rev-vdW-DF2 run on hydroxylated α-cristobalite SiO2(101) (single silanols, 4.9 OH/nm²), band of the C-C stretch of CH3 bonded to C (mixed with the rock of CH3 bonded to C; the lower in wavenumber of 2 such; 4 modes per cell) at the reacting site after the step O-H* + Hf(NEt2)4 → O-Hf(NEt2)3* + HNEt2, 1.6 nm² cell (remark: such values missed their lab check in r2SCAN+rVV10; the product may have lower forms) finished: mean harmonic wavenumber weighted by IR intensity = 891 1/cm